r²SCAN run on Hf3Zr3N (Fd-3m, no. 227) finished: density = 10.16 g/cm³, energy above competing phases = 308 meV/atom, cohesive energy = 6.15 eV/atom, states at Fermi level = 0.85 per eV per atom
r2SCAN+rVV10 run on Ti3NbPb2C2 (P3m1, no. 156) finished: density = 8.97 g/cm³, energy above competing phases = 19 meV/atom, cohesive energy = 6.02 eV/atom, states at Fermi level = 0.58 per eV per atom
r²SCAN run on Hf3Ni3Zn2 (P6_3/mcm, no. 193) finished: density = 11.49 g/cm³, energy above competing phases = 28 meV/atom, cohesive energy = 4.95 eV/atom, states at Fermi level = 0.74 per eV per atom
r²SCAN run on Ba8Au5 (C2/m) finished: density = 5.80 g/cm³, energy above competing phases = 16 meV/atom, cohesive energy = 3.19 eV/atom, states at Fermi level = 0.80 per eV per atom
r²SCAN run on BaLaGa3O7 (Cmm2) finished: density = 5.47 g/cm³, energy above competing phases = -7 meV/atom, cohesive energy = 5.51 eV/atom
r2SCAN+rVV10 run on Rb2RuONI5 (Pnma, no. 62) finished: density = 4.58 g/cm³, energy above competing phases = 42 meV/atom, cohesive energy = 3.20 eV/atom
r²SCAN run on ScSF (Cmcm, no. 63) finished: density = 3.13 g/cm³, energy above competing phases = 48 meV/atom, cohesive energy = 5.68 eV/atom
r²SCAN run on iron germanium telluride (P6_3/mmc, no. 194) finished: density = 6.77 g/cm³, energy above competing phases = 33 meV/atom, cohesive energy = 3.81 eV/atom, states at Fermi level = 0.42 per eV per atom [measured: density = 7.3 g/cm³ (hexagonal, calculated from X-ray cell)]